Computed values

BiNi$_{5}$Te$_{2}$ [I4/mmm, #139] by HSE06 → calculated band gap 0.00 eV
LaO [Fm$\bar{3}$m, #225] by r²SCAN → calculated band gap 0.00 eV; vs measured: band gap 0 eV (NaCl type, metallic, no gap)
ordered CsPbCl$_{2.5}$Br$_{0.5}$ [Amm2, #38] by AM05 → calculated band gap 2.22 eV
Mg2Cd2HgSeTe4 [Cm], -1% biaxial strain in the (010) plane by HSE06 → calculated band gap 1.61 eV
As$_{4}$S$_{3}$O [P1, #1] by mBEEF → calculated band gap 0.66 eV
Sn$_{3}$TiSe$_{8}$ [P2/m, #10], +1.2% uniaxial strain parallel to [100] by HSE06+D3(BJ) → calculated band gap 0.00 eV
Tl2SCl6 [Fm-3m] by HSE06 → calculated band gap 2.71 eV
AlGaSTeSe [P1, #1] by HSE06 → calculated band gap 2.94 eV
AlAg$_{5}$ [P4/mmm, #123], 3 GPa by PBEsol → calculated band gap 0.00 eV
SrF$_{2}$ [Pnnm, #58] by HSE06 → calculated band gap 8.49 eV
CrTi$_{2}$N [P$\bar{3}$m1, #164], constrained to the Hf$_{2}$CrN lattice by PBEsol+DMFT → calculated band gap 0.00 eV
Ti3SnC [Pm-3m] by HSEsol → calculated band gap 0.00 eV